1. ordered In₀.₅Al₀.₅Sb (space group P4̄m2, #115): RPBE+D3 (remark: without LO-TO splitting) highest Γ-point phonon frequency 307 1/cm
2. Mn₅Co₃N₂ (space group Pmm2, #25), +2.4% shear, axes [010] and [100]: AM05 (remark: doubtful) theoretical bandgap 0.0 eV